compound  space group  system  method  result
Cu1 Ru1 Sr2 Zn6  C2/m, No. 12  -  r2SCAN  V/N 20.5 Å³/atom
Bi1 Sc2 Te3 Y2  Cmmm, No. 65  -  HSE06  electronic DOS in a window of about ±0.2 eV centered on the Fermi energy 0.489 states/eV per atom
Al3 Fe1 Mn2  P4/mmm, No. 123  +1% biaxial strain in the (001) plane  PBEsol  electronic DOS in a window of about ±0.4 eV centered on the Fermi energy 0.889 states/eV per atom; largest single-site spin moment (m_max) 2.075 Bohr magnetons; magnetocrystalline anisotropy K per atom (K > 0 for an easy axis) 0.082 meV/atom; uniaxial magnetocrystalline anisotropy constant K_u (positive for easy axis) 1.066 MJ/m³; orbital magnetic moment μ_L of the most magnetic species 0.045 Bohr magnetons; half-trace of the in-plane stress tensor (compression negative) 2.183 GPa
Cu1 Ni1 Sn1  Imma, No. 74  at 4.5 GPa  HSE06  electronic DOS in a window of about ±0.2 eV centered on the Fermi energy 0.321 states/eV per atom
HfTi2Mo2N5  R-3m  -  PBEsol  V/N 9.9 Å³/atom
open-framework Si (Si24)  -  +1.6% uniaxial strain along [001]  HSE06  longest Si–neighbour distance in the first coordination sphere 2.385 Å; average strain perpendicular to the loading direction -0.281 %
Au2 Ca1 Ge1 S2 Se2  C2, No. 5  +1.2% biaxial strain in the (100) plane  rev-vdW-DF2  V/N 24.8 Å³/atom
S1 Se3 Sn1 Ti1  Cm, No. 8  +1% biaxial strain in the (100) plane  r2SCAN  electronic DOS in a window of about ±0.2 eV centered on the Fermi energy 0.262 states/eV per atom